compound & system & method & Bader net atomic charge on the reacting Au atom, transition state [e] & Bader net atomic charge on the reacting N atom, transition state [e] & Bader net atomic charge on the reacting H atom, transition state [e] \\
\hline
bare Au(111) & reaction NH3 → NH2* + H* (dissociative adsorption), 1.16 nm² cell & r²SCAN+rVV10 & 0.18 & -0.99 & 0.07 \\